With hybrid DFT (HSE06), we obtain for zirconium disilicide (space group Cmcm) (at 20 GPa) a density of states within about 0.2 eV of the Fermi level of 0.139 states/eV per atom.
With TASK, we obtain for the nickel gallium selenide Ni$_5$GaSe$_2$ (space group I4/mmm) a density of states within about 0.2 eV of the Fermi level of 0.520 states/eV per atom.
Calculations on Ir$_7$Sn intermetallic (space group Fm$\bar{3}$m) with DFT (r2SCAN) yield a density of states within about 0.2 eV of the Fermi level of 0.724 states/eV per atom.
Calculations on the titanium niobium carbide Ti$_3$Nb$_3$C$_4$ (space group P3m1) with hybrid DFT (HSE06) yield a density of states within about 0.2 eV of the Fermi level of 0.440 states/eV per atom.
With hybrid DFT (HSE06), we obtain for the calcium lanthanum nickel arsenide CaLaNi$_4$As$_4$ (space group P4/mmm) a density of states within about 0.2 eV of the Fermi level of 0.305 states/eV per atom, a shear modulus (Hill average) of 56.19 GPa, a Young's modulus (Hill average) of 143.8 GPa, an elastic constant C11 of 204.5 GPa, an elastic constant C12 of 44.37 GPa and an elastic constant C13 of 76.46 GPa.
With hybrid DFT (HSE06), we obtain for the palladium thallium selenide PdTlSe (space group C2/m) a density of states within about 0.2 eV of the Fermi level of 0.051 states/eV per atom.
Calculations on MAX-phase GaTi$_2$C (+1.5% biaxial strain in the (11-20) plane) with DFT (r2SCAN) yield a density of states within about 0.2 eV of the Fermi level of 0.325 states/eV per atom, an energy relative to the unstrained cell of 6.133 meV/atom and a mean in-plane stress, positive in tension of 4.861 GPa.
Calculations on U$_2$Nb intermetallic (space group I4/mmm) with DFT (r2SCAN) yield a density of states within about 0.2 eV of the Fermi level of 2.148 states/eV per atom and a mean Fermi velocity of 2.219 10⁵ m/s.
Calculations on TaMn2In (space group P4/mmm) with v2-sregTM yield a density of states within about 0.2 eV of the Fermi level of 0.559 states/eV per atom, a mean Fermi velocity of 1.947 10⁵ m/s, a spin polarisation near the Fermi level of -55.32 % and a largest spin moment on one atom of 1.193 μB.
Calculations on the cobalt gallium selenide Co$_2$Ga$_2$Se$_5$ (space group P$\bar{3}$m1) (at 4.5 GPa) with r2SCAN+rVV10 (remark: doubtful) yield a density of states within about 0.2 eV of the Fermi level of 0.189 states/eV per atom.
With r2SCAN+rVV10, we obtain for FePt3 (space group I4/mmm) (-0.75% biaxial strain in the (001) plane) a density of states within about 0.2 eV of the Fermi level of 0.811 states/eV per atom, a mean Fermi velocity of 3.296 10⁵ m/s, a spin polarisation near the Fermi level of -19.63 %, a largest spin moment on one atom of 3.469 μB, an orbital moment of the most magnetic element of 0.092 μB and an energy relative to the unstrained cell of 1.623 meV/atom. In experiments on unstrained FePt3 (Cu3Au type, Pm-3m), the ordered moment is 3.3 μB (for Fe, 0 K, saturation moment).
With OFR2, we obtain for In$_2$B$_2$N$_3$As (space group P3m1) (remark: doubtful) a density of states within about 0.2 eV of the Fermi level of 0.421 states/eV per atom.
Calculations on ordered PbSe$_{0.5}$S$_{0.5}$ (space group P$\bar{4}$m2) (on the lattice of Hg2SeS) with hybrid DFT (HSE06) yield a density of states within about 0.2 eV of the Fermi level of 0.123 states/eV per atom.
With GAM, we obtain for Nb$_2$Co$_2$In intermetallic (space group P4/mbm) (-1.5% uniaxial strain along [100]) a density of states within about 0.2 eV of the Fermi level of 0.768 states/eV per atom, an energy relative to the unstrained cell of 2.416 meV/atom and a uniaxial stress, positive in tension of -3.118 GPa.
With rVV10, we obtain for ZrTiSe4 (space group P2/m) (-1% biaxial strain in the (001) plane) a density of states within about 0.2 eV of the Fermi level of 0.221 states/eV per atom, an energy relative to the unstrained cell of 1.221 meV/atom and a mean in-plane stress, positive in tension of -0.840 GPa.
Calculations on TaMnRh6 (space group P4/mmm) with mBEEF yield a density of states within about 0.2 eV of the Fermi level of 0.812 states/eV per atom, a spin polarisation near the Fermi level of 17.36 % and a largest spin moment on one atom of 3.920 μB.
With DFT (r2SCAN), we obtain for RuCoCu2Al2 (space group Fmm2) a density of states within about 0.2 eV of the Fermi level of 0.393 states/eV per atom, a spin polarisation near the Fermi level of -31.00 % and a largest spin moment on one atom of 1.963 μB.
Calculations on PtCu$_3$ intermetallic (space group Pmm2) with WC yield a density of states within about 0.2 eV of the Fermi level of 0.364 states/eV per atom.
With WC, we obtain for the nickel gallium oxide NiGaO$_3$ (space group P6$_3$/mmc) a density of states within about 0.2 eV of the Fermi level of 0.270 states/eV per atom, a spin polarisation near the Fermi level of 99.87 % and a largest spin moment on one atom of 0.790 μB.
With PBEsol+SOC, we obtain for the europium palladium ruthenium germanide EuPdRuGe$_2$ (space group I$\bar{4}$m2) (remark: doubtful: the average over energy may be far from the value at the Fermi level itself, and can even change the other way) a density of states within about 0.2 eV of the Fermi level of 1.169 states/eV per atom.
With LDA (VWN), we obtain for Ru$_4$Pd$_4$Ni intermetallic (space group I4/mmm) (+1% uniaxial strain along [001]) a density of states within about 0.2 eV of the Fermi level of 1.469 states/eV per atom.
Calculations on cobalt monoboride (space group Pnma) (+3% shear strain between [100] and [010]) with r2SCAN-L (remark: doubtful: the average over energy may be far from the value at the Fermi level itself, and can even change the other way) yield a density of states within about 0.2 eV of the Fermi level of 0.213 states/eV per atom.
With r2SCAN+rVV10, we obtain for Z phase (CrNbN) (+0.5% uniaxial strain along [110]) a density of states within about 0.2 eV of the Fermi level of 0.367 states/eV per atom.
With DFT (PBEsol), we obtain for MnFe$_2$Co$_4$Pt$_2$ intermetallic (space group P3m1) a density of states within about 0.2 eV of the Fermi level of 1.291 states/eV per atom, a spin polarisation near the Fermi level of -35.99 % and a largest spin moment on one atom of 2.731 μB.
With HSE03, we obtain for CoRuCuAl$_2$ intermetallic (space group P4mm) (+5.4% shear strain between [001] and [100]) a density of states within about 0.2 eV of the Fermi level of 0.537 states/eV per atom.
Calculations on MgMnIrPt intermetallic (space group F$\bar{4}$3m) with DFT (PBEsol) (remark: not the ground state) yield a density of states within about 0.2 eV of the Fermi level of 0.604 states/eV per atom, a mean Fermi velocity of 2.166 10⁵ m/s, a spin polarisation near the Fermi level of 79.62 %, a shear modulus (Hill average) of 76.83 GPa, a Young's modulus (Hill average) of 202.3 GPa and an elastic constant C11 of 234.7 GPa.
Calculations on CrIr$_3$ intermetallic (space group Pm$\bar{3}$m) (+0.75% shear strain between [110] and [001]) with DFT (r2SCAN) yield a density of states within about 0.2 eV of the Fermi level of 0.676 states/eV per atom, a mean Fermi velocity of 6.007 10⁵ m/s, a spin polarisation near the Fermi level of 40.46 %, a largest spin moment on one atom of 2.460 μB, an energy relative to the unstrained cell of 0.646 meV/atom and a shear stress of 1.977 GPa.
With mBEEF, we obtain for Mo$_2$PtCo$_5$ intermetallic (space group Amm2) a density of states within about 0.2 eV of the Fermi level of 0.638 states/eV per atom, a spin polarisation near the Fermi level of 23.20 % and a largest spin moment on one atom of 1.072 μB.
With mTASK, we obtain for SnSiTe3 (space group P-31m) (+1.5% biaxial strain in the (0001) plane, other dimensions held) a density of states within about 0.2 eV of the Fermi level of 0.372 states/eV per atom.
With SCAN, we obtain for Hf$_5$RhIr$_4$ intermetallic (space group P4/mmm) a density of states within about 0.2 eV of the Fermi level of 0.686 states/eV per atom.
Calculations on V$_3$Mo$_4$ intermetallic (space group I4/mmm) with optB88-vdW yield a density of states within about 0.2 eV of the Fermi level of 0.629 states/eV per atom.
With DFT (r2SCAN), we obtain for the cobalt palladium silicide CoPdSi (space group P4/nmm) (on the lattice of PdPtSi) a density of states within about 0.2 eV of the Fermi level of 0.556 states/eV per atom.